First-principles data

1. V_O + 2 F near the a-Al2O3/a-InGaZn4O7 interface, 0.1 Å deep in a-Al2O3, measured from interface 1: DFT-r2SCAN (remark: one site in one model; a nearby site is lower; a lower state of another sort isn't counted; a lower structure may be missing; not checked against measurements) BE (positive if bound) vs. 2 separate interstitial F 3.7 Å into a-Al2O3, E_F set at the a-InGaZn4O7 VBM 3.20 eV, F binding energy, positive when bound, referenced to 2 separate F_i 3.7 Å into a-Al2O3, E_F at mid-gap of a-InGaZn4O7 3.20 eV, binding energy (positive if bound) relative to 2 separate atoms of interstitial F 3.7 Å into the amorphous Al2O3, Fermi level at the CBM of amorphous InGaZn4O7 3.20 eV